First-principles data

crystal  system  functional  remark  saturation coverage, until sites run out or further molecules gain over 0.5 eV less than the first [molecules per nm²]
amorphous SiO2 with 4.1 OH per nm²  inhibitor layer of ethanol (bound by EtOH + OH* → C2H5O* + H2O), 1.45 nm² cell  optB88-vdW//r2SCAN+rVV10  r2SCAN+rVV10 missed its lab check on layers' densities and losses; one patch of a glass that a learned potential made; the slab has a lower form; this layer may not form  3.4